Hf3Si [Pm-3m], (110) surface, ending in half a plane of Hf over HfSi
functional: r²SCAN
direction-averaged surface stress (tensile positive): 2.7 N/m

tetragonal La₆FeCoIn₂ [No. 107], (110) slab, outermost layer La₄FeCo, subsurface La₂In₂
functional: r²SCAN
WF: 3.01 eV